crystal  symmetry  case  functional  remark  electron band mass [m_0]
Ag2BeGeS4  No. 82  -  DFT (PBEsol)  -  0.20
K2NaLaF6  I4/m  -0.75% biaxial strain in the (001) plane  DFT (PBEsol)  -  0.56
FGaS  No. 156  at 2 GPa  AK13  -  0.39
Ca2SSb2Sr2  No. 139  -  rSCAN  -  0.28
AsCl2FO  No. 14  -  r2SCAN+D3(BJ)  -  0.89
C6H14N2Te10  No. 2  -  rVV10  -  0.45
Hf2SnS5Se  P3m1  +1.5% biaxial strain in the (0001) plane  r2SCAN+D3(BJ)  -  0.56
C10H14MgN4O8  No. 2  at 3 GPa  r2SCAN+D3(BJ)  doubtful  2.24